DFT results

Compound & Space group & Functional & Result \\
\hline
trigonal PtCa$_{2}$Te$_{2}$Cl$_{4}$ & P$\bar{3}$m1, No. 164 & r2SCAN meta-GGA & minimum interband spacing to the next-higher band over near-edge electron states 0.38 eV; minimum splitting between the top two valence bands near the VBM 0.00 eV; r2SCAN hole effective mass averaged in the layer plane 0.81 m_e \\
orthorhombic cesium lead tantalum oxide CsPb$_{2}$Ta$_{3}$O$_{10}$ & Amm2, No. 38 & r2SCAN meta-GGA & minimum interband spacing to the next-higher band over near-edge electron states 0.00 eV; minimum splitting between the top two valence bands near the VBM 0.17 eV \\
tetragonal Bi$_{5}$O$_{4}$S$_{2}$Cl$_{3}$ & I4mm, No. 107 & r2SCAN+rVV10 & minimum interband spacing to the next-higher band over near-edge electron states 0.34 eV; minimum splitting between the top two valence bands near the VBM 0.64 eV \\
Dion–Jacobson layered perovskite rubidium calcium niobate & - & r2SCAN meta-GGA & minimum interband spacing to the next-higher band over near-edge electron states 0.09 eV; minimum splitting between the top two valence bands near the VBM 0.00 eV \\
tetragonal Sc$_{2}$Sr$_{3}$O$_{5}$I$_{2}$ & I4/mmm, No. 139 & r2SCAN+rVV10 & minimum interband spacing to the next-higher band over near-edge electron states 0.12 eV; minimum splitting between the top two valence bands near the VBM 0.00 eV; absolute CBM offset between spin channels 0.00 eV; abs(E$_{v}$↑ − E$_{v}$↓) 0.00 eV; heavier-carrier mean m* 1.22 m_e; heavier-to-lighter carrier mean effective mass ratio 1.43 \\
cubic strontium yttrium protactinium oxide Sr$_{2}$YPaO$_{6}$ & Fm$\bar{3}$m, No. 225 & r2SCAN meta-GGA & minimum interband spacing to the next-higher band over near-edge electron states 0.01 eV; minimum splitting between the top two valence bands near the VBM 0.00 eV \\
Bi2Zn5S8 & P-4m2 & r2SCAN+rVV10 & minimum interband spacing to the next-higher band over near-edge electron states 0.17 eV; minimum splitting between the top two valence bands near the VBM 0.00 eV; mean conduction-band effective mass parallel to the layers 0.24 m_e \\
orthorhombic niobium vanadium oxide NbVO$_{5}$ & Cmcm, No. 63 & r2SCAN+rVV10 & minimum interband spacing to the next-higher band over near-edge electron states 0.00 eV; minimum splitting between the top two valence bands near the VBM 0.00 eV; mean conduction-band effective mass parallel to the layers 0.44 m_e \\